1. VAgCl6 (R-3): DFT (r2SCAN) m_h* (ab plane) 2.2 m0, hole effective mass along the c axis 2.7 m0
2. IrSF (P3m1): r2SCAN+rVV10 m_h* (ab plane) 2.0 m0, hole effective mass along the c axis 0.52 m0
3. NaCsSi2O5 (Pna21): DFT (r2SCAN) hole effective mass along the c axis 38 m0
4. Al2VO7B2 (R32): r2SCAN+U m_h* (ab plane) 8.2 m0
5. Sc2TeSe2 (Immm): r2SCAN+rVV10 a-axis hole effective mass 0.15 m0, hole effective mass along the c axis 0.46 m0, effective mass of holes in the b direction 0.55 m0
6. Ca2TeO5 (C2/c): DFT (r2SCAN) hole effective mass at 3° from the normal to the ab plane 3.2 m0, hole effective mass m_h* at 3° from [100] 5.1 m0, effective mass of holes in the b direction 15 m0
7. Dy2BaS4 (Pnma): r2SCAN+rVV10 a-axis hole effective mass 0.50 m0, hole effective mass along the c axis 1.7 m0, effective mass of holes in the b direction 2.4 m0
8. TiCs2Po3O12 (R-3m): DFT (r2SCAN) m_h* (ab plane) 6.9 m0, hole effective mass along the c axis 3.3 m0
9. NaLi2Sb3S6 (C2/m): DFT (r2SCAN) effective mass of holes in the b direction 0.94 m0, m* of holes at 6° from the normal to (100) 1.6 m0, hole effective mass at 6° from the c axis 4.3 m0
10. GaCl2 (Pnna): r2SCAN+rVV10 hole effective mass along the c axis 1.3 m0, a-axis hole effective mass 3.9 m0, effective mass of holes in the b direction 12 m0
11. NpAgTlSe3 (Cmcm): r2SCAN+rVV10 a-axis hole effective mass 1.4 m0, effective mass of holes in the b direction 2.1 m0, hole effective mass along the c axis 4.1 m0
12. LaTaON2 (P1): DFT (r2SCAN) hole effective mass m_h* at 3° from [100] 1.7 m0, hole effective mass at 2° from [011] 1.9 m0, hole effective mass at 2° from [01−1] 12 m0
13. C12H10N2O7S2Zn2 (P-1): r2SCAN+rVV10 m* of holes at 25° from the normal to (100) 9.3 m0, hole effective mass at 9° from [11−1] 14 m0
14. MoBa2F8 (C2/m): r2SCAN+U hole effective mass at 2° from the c axis 6.5 m0
15. Sr3AsN (Imma): r2SCAN+rVV10 hole effective mass along the c axis 0.63 m0, a-axis hole effective mass 0.68 m0, effective mass of holes in the b direction 1.4 m0
16. MnCl2·2H2O (C2/m): r2SCAN+U+rVV10 hole effective mass at 17° from the c axis 1.2 m0, m* of holes at 17° from the normal to (100) 2.8 m0
17. TcLaLi2N4 (Pmn21): DFT (r2SCAN) effective mass of holes in the b direction 0.91 m0, a-axis hole effective mass 1.0 m0, hole effective mass along the c axis 7.8 m0
18. MgSrLi2Cl6 (R3): DFT (r2SCAN) m_h* (ab plane) 12 m0, hole effective mass along the c axis 2.8 m0
19. CrRbF6 (R-3): r2SCAN+U m_h* (ab plane) 17 m0, hole effective mass along the c axis 12 m0
20. MnAg2F6 (P-3): r2SCAN+U m_h* (ab plane) 12 m0, hole effective mass along the c axis 12 m0
21. C14H16N4S2Si (P-1): r2SCAN+rVV10 hole effective mass m_h* at 2° from [100] 6.1 m0
22. Sc2TmNa3Se6 (C2/m): DFT (r2SCAN) effective mass of holes in the b direction 0.45 m0, a-axis hole effective mass 0.45 m0, effective hole mass along the ab-plane normal 4.3 m0
23. CuC6N2H4SCl (Ima2): r2SCAN+rVV10 effective mass of holes in the b direction 2.9 m0, a-axis hole effective mass 13 m0
24. NbK2O3F (I4mm): DFT (r2SCAN) m_h* (ab plane) 1.1 m0
25. Rb3KTe2 (P-4m2): r2SCAN+rVV10 m_h* (ab plane) 14 m0, hole effective mass along the c axis 7.0 m0
26. K2ZnBr4 (dipotassium tetrabromozincate) (P21): r2SCAN+rVV10 effective mass of holes in the b direction 0.54 m0, hole effective mass m_h* at 7° from [100] 6.7 m0, hole effective mass at 7° from the normal to the ab plane 24 m0
27. BiAgOSe (Pca21): DFT (r2SCAN) a-axis hole effective mass 0.36 m0, hole effective mass along the c axis 1.1 m0, effective mass of holes in the b direction 1.3 m0
28. Ti3ScBi3O12 (Pc): DFT (r2SCAN) effective mass of holes in the b direction 3.1 m0, hole effective mass along the c axis 6.3 m0
29. Rb2KAu3As2 (R-3m): r2SCAN+rVV10 m_h* (ab plane) 1.1 m0, hole effective mass along the c axis 0.50 m0
30. AgLi2RbBr4 (I-42m): r2SCAN+rVV10 m_h* (ab plane) 8.9 m0, hole effective mass along the c axis 6.7 m0
31. RhNaSeS (R3m): DFT (r2SCAN) m_h* (ab plane) 1.5 m0, hole effective mass along the c axis 2.0 m0
32. Tl2(HF2)F (Immm): r2SCAN+rVV10 effective mass of holes in the b direction 0.70 m0, a-axis hole effective mass 3.0 m0